First-principles data

With optB88-vdW//rev-vdW-DF2, we obtain for the reaction cyclo[C(C(CH3)2)CHCHC(CH3)CHCH]* → cyclo[C(C(CH2)(CH3))CHCHC(CH3)CHCH]* + H* on Ru(10-11) (remark: not checked against measurements) a surface reaction energy ΔE, each adsorbate in its own cell of -0.52 eV. Calculations on an adlayer of atomic N on Ni/Si-terminated NiSi(111) (1.16 nm² cell) with rev-vdW-DF2 yield an electron work function at a surface coverage of 0.9 nm⁻² of 4.99 eV, a mean Bader partial charge summed over each adsorbate, at 0.9 adsorbates per square nanometer of -2.14 e, an electron work function at a surface coverage of 3.5 nm⁻² of 4.94 eV and a mean Bader partial charge summed over each adsorbate, at 3.5 adsorbates per square nanometer of -2.07 e. Calculations on C2H4(ads) on Mo(110) with detailed balance with unit sticking on rev-vdW-DF2 (remark: this method missed its lab check on binding energies) yield a log10 of the rate constant for desorption in s⁻¹ at 200 °C of -2.2, a log10 of the rate constant for desorption in s⁻¹ at 300 °C of 1.1 and a log10 of the rate constant for desorption in s⁻¹ at 400 °C of 3.4. Calculations on an N vacancy near the interface of pseudomorphic Al0.25Ga0.75N on GaN(0001) (3.6 Å into the GaN from interface 2, the N face, (000-1), of GaN against Al0.25Ga0.75N, at a site bonded to 4 Ga) with r²SCAN (remark: one site in one model; one charge is only metastable; the same calculation in HSE06 missed its lab check) yield an E(+3/+2) − EV, with EV of GaN of -0.06 eV, an E(+3/+1) − EV, with EV of GaN of -0.09 eV, an E(+2/+1) − EV, with EV of GaN of -0.11 eV, an E(+1/0) − EV, with EV of GaN of 2.41 eV and an E(0/-1) − EV, with EV of GaN of 2.57 eV. With HSE06 (partly with r2SCAN force constants) + T-matrix and Boltzmann transport, we obtain for interstitial B in β-Si3N4 [P63/m] (charge +1, no free-carrier scattering, 1e20 defects/cm³, averaged over directions) (remark: the same calculation in r2SCAN missed its lab check on dopants that give free carriers; the defect's scattering is probably a little low; this method makes the pure crystal's conductivity far too high) an excess thermal resistivity at 300 K of 4.3 m K/kW. With PBEsol + harmonic transition-state theory on rescaled r2SCAN geometries and vibrations, we obtain for B migration by the interstitial mechanism in CuAl2 [I4/mcm] (in the fastest direction, along [001]) (remark: not checked against measurements) a log₁₀[D(100 °C)/(m² s⁻¹)] of -10.7, a log₁₀[D(400 °C)/(m² s⁻¹)] of -9.0, a log₁₀[D(800 °C)/(m² s⁻¹)] of -8.2, an apparent activation energy of the diffusion coefficient at 400 °C of 0.29 eV and a common logarithm of the diffusion frequency factor D₀ in m²/s at 400 °C of -6.8. Calculations on a free-standing (111) nanofilm (thickness 1.89 nm) of Al3Sc [Pm-3m] (8 atomic layers thick, top surface covered by an ordered fluorine overlayer at 3.5 atoms nm⁻²) with r²SCAN yield a density of states at the Fermi energy per conductor atom of 0.333 states/(eV atom). Calculations on HF + SiHF2(GeH3) → SiHF3 + GeH4 (in water) (purely implicit solvation in pure water, undissociated molecules at 1 M) with ωB97M-V/C-PCM//B3LYP-D4 (remark: checked against only a few measurements) yield a reaction Gibbs energy ΔrG at 25 °C of -141.9 kJ mol⁻¹. With DD-RSH-CAM, we obtain for interstitial Li in ZrSiO4 [I41/amd] (remark: a lower state may be missing; this method missed its lab check on levels) a zero-phonon line (ZPL) for hole capture at q = 0 of 6.66 eV, an E_rel (h⁺ capture at q = 0) of 0.95 eV, a ⟨ħω⟩ (h⁺ capture, initial q = 0) of 93 meV, a lower bound on the electron–phonon coupling strength (Huang–Rhys S) for hole capture at defect charge 0 of 10.2, a classical barrier for nonradiative hole capture in charge state 0 of 8.62 eV and a photoluminescence peak energy for radiative recombination of a valence-band hole with the defect in charge state 0 of 5.71 eV. With ωB97X-D3(BJ), we obtain for gaseous IrMe(CO)4 (name: tetracarbonyl(methyl)iridium) a minimum center–ligand bond length r(Ir–C) of 1.947 Å, a longest center-to-ligand Ir–C distance of 2.165 Å, a smallest ∠(C–Ir–C) of 84 deg and a largest carbon–iridium–carbon bond angle of 180 deg. With ωB97M(2)//PBE0-D3(BJ), we obtain for the gas-phase reaction Zn(NEtMe)2 → Zn(NHMe)(NEtMe) + C2H4 (remark: not checked against measurements) a ΔH(298 K) of reaction of 86.0 kJ mol⁻¹. Calculations on AlH(CH3)F adsorbed on the Al-terminated (110) surface of γ-TiAl with r2SCAN+rVV10//rev-vdW-DF2 (remark: the same calculation in rev-vdW-DF2 missed its lab check; the slab's lower magnetic state isn't used) yield an E_ads (negative if bound) of -2.13 eV and a formation energy referenced to solid Al and gas-phase CH4, HF and H2 of -2.30 eV.